At the HSE06-D3(BJ)//r²SCAN+rVV10 level, the reaction CH3* → CH2* + H* (decomposition of an adsorbed fragment; the group's H moves to a surface C atom that is bonded to its site) at two bonded surface atoms (Si-CH3 and bare C) on otherwise H-passivated 4H-SiC(11-20) (surface supercell of 1.07 nm²) (remark: not checked against measurements) shows a reaction energy, E(products) − E(reactants) of 0.01 eV.